First-principles data

Task: estimate the PBE0-D3(BJ) result for gaseous InMe.
Answer: permanent dipole moment 0.14 D, HOMO eigenvalue -5.41 eV, calculated HOMO–LUMO gap 3.95 eV, ZPE 87.4 kJ/mol, standard-state entropy at 298 K 259 J/(mol K) and calculated harmonic wavenumber of the strongest IR absorption band 432 cm⁻¹

Q: What does B2GP-PLYP-D3(BJ)//ωB97X-D3(BJ) give for the loss of H⁻ from GeHI on gas-phase electron attachment to leave neutral GeI (remark: not checked against measurements)?
A: The thermochemical threshold Eth(0 K) is 2.15 eV.

Q: What does r2SCAN+rVV10 give for the reaction Si-O + HBr → Si-Br + H-O of one molecule with one Si-O bond in organosilicate glass (SiCOH) with two methyl groups to three Si (modelled as Si27C18O45H54) (at one 1.62 Å bond picked as typical, with the attacked Si bonded to 3 O and 1 C, and the leaving O to 2 Si at an angle of 150° to the bond) (remark: the glass is a bond-switching model; rough, as the saddle's unstable mode wasn't resolved)?
A: The ZPE of the transition state minus that of the free gas and the empty glass is 0.13 eV.

Task: estimate the transition-state theory on optB88-vdW//r2SCAN+rVV10 (no better than guessing on published processes) result for the initial uptake of (2,4-dimethylpentadienyl)(ethylcyclopentadienyl)ruthenium after the inhibitor butanal (100 Pa; a layer with a one-molecule gap in each cell wherever it stays) on bare TiN(100) surface relative to an amorphous Si3N4 surface with NH2 and NH densities of 4.3 and 4.3 nm⁻² (at 10 Pa precursor) (remark: r2SCAN+rVV10 missed its lab check on sticking probabilities; first steps on ideal surfaces, not a film's selectivity; one patch of a glass that a learned potential made; the limits are for a further step that takes 1 s or no time; the slab has a lower form; this approach missed its lab check on selectivity; uptake on Si3N4 may be too low; uptake on TiN(100) may be too low).
Answer: lower end of the estimated range of log10 of the TiN(100) versus Si3N4 uptake-rate ratio at 150 °C -46.5 and upper limit of lg(R_TiN(100)/R_Si3N4) at T = 150 °C -38.5